Simulation summary

amorphous SiO2 with 4.1 OH per 100 Å² of surface, reaction WF6 → WF5* + F* at a full inhibitor layer of acetic acid (bound by AcOH + OH* → C2H3O2* + H2O; 3.4 per nm²), less one molecule per cell,, 1.45 nm² cell, gas at 10 Pa by transition-state theory on rev-vdW-DF2//r2SCAN+rVV10 (remark: not checked against measurements; one patch of a glass that a learned potential made; the product can fall back, so it assumes a further step that takes 1 s; the slab has a lower form; with estimated vibrations) => log10(r_net / s⁻¹) per site at 250 °C, competing reactions neglected -14.1, log10(r_net / s⁻¹) per site at 400 °C, competing reactions neglected -14.1, log10(r_net / s⁻¹) per site at 550 °C, competing reactions neglected -14.1